Task: estimate the HSE06 result for a neutral Ag antisite on the La site (Ag_La) in LaAg2O4 (C2/c, #15) (28-atom simulation cell) (remark: doubtful: the run may have ended in a false, metastable or unconverged electronic or spin state).
Answer: density of states within about 0.4 eV of the Fermi level 0.255 states/eV per atom

Q: What does r2SCAN give for Fe4PdNi7 (P-1, #2)?
A: The density of states within about 0.4 eV of the Fermi level is 0.779 states/eV per atom, the spin polarisation near the Fermi level is -64.81 % and the largest spin moment on one atom is 3.101 μB.